Calculated properties

Within RPBE-D3//r2SCAN+rVV10, RuCp2 adsorbed on hydroxylated monoclinic HfO2(-111), with 2.3 terminal OH, 2.3 bridging OH and 2.3 H2O per nm² (coverage 0.76 per nm², intact) (remark: not checked against measurements) is found to have an E$_{ads}$ (negative for stable adsorption) of -0.78 eV.